HSE06 run on H_i defect in amorphous In-Si oxide, cation ratio In:Si = 14:1 (remark: a learned potential made the glass; not checked against measurements; the RPA puts such levels lower in energy) finished: intersite standard deviation of the (+1/-1) level position (hydride centres only in the -1 state) = 0.16 eV
DD-PBE0 run on H interstitial in amorphous In-Ga-Zn-O (In:Ga:Zn = 4:1:1) (remark: a learned potential made the glass; not checked against measurements) finished: intersite standard deviation of the (+1/-1) level position (hydride centres only in the -1 state) = 0.18 eV
HSE06 (relaxed in HSE06) run on O_i in amorphous InGaZnO₄ with a low mass density of 5.53 g/cm³ (remark: a learned potential made the glass; not checked against measurements, and a related check on crystals missed) finished: std. dev. of the charge-state transition level ε(0/-1) over sites = 0.34 eV, std. dev. of the charge-state transition level ε(-1/-2) over sites = 0.21 eV, site-to-site spread (1σ) in the (0/-2) defect level position above Ev = 0.28 eV, site-to-site spread (1σ) in the (0/-1) defect level position above Ev = 0.38 eV, site-to-site spread (1σ) in the (-1/-2) defect level position above Ev = 0.25 eV
HISS run on substitutional chlorine impurity (Cl_O) in amorphous In-Ga-Zn-O of composition In:Ga:Zn = 3:2:1 (remark: a learned potential made the glass; not checked against measurements; some of its traps are shallow in r2SCAN, and may ionise in a larger cell) finished: std. dev. of the charge-state transition level ε(+1/-1) over sites = 0.25 eV